Simulation summary

Q: What does r²SCAN with semicore states give for a Zn atom (bonded to 4 O at 1.92 to 2.22 Å) (the lower in coupling of 2 such) in a-Ga-Zn-O (cation ratio Ga:Zn = 1:1) (defect-free, melt-quenched sample 5) (remark: such values missed their lab check; a learned potential made the glass)?
A: The ⁶⁷Zn quadrupole coupling C_Q (eQV_zz/h) is 28.8 MHz.

Q: What does DFT-r2SCAN give for a Zn atom (bonded to 4 O; 2.85 Å from the defect) at an O vacancy holding one H (charge +1; as H on metal; the missing O was bonded to 2 In and 2 Zn; nearest metals In at 1.8 Å, In at 2.1 Å, Zn at 2.4 Å, Zn at 2.7 Å and Zn at 2.9 Å) in a-InGaZnO (In:Ga:Zn = 5:1:6) (remark: such values missed their lab check; a learned potential made the glass; includes a lasting rearrangement of the glass; the sign means little, as η is near 1)?
A: The ⁶⁷Zn quadrupole coupling C_Q (eQV_zz/h) is 13.3 MHz and the quadrupolar asymmetry parameter η_Q is 0.90.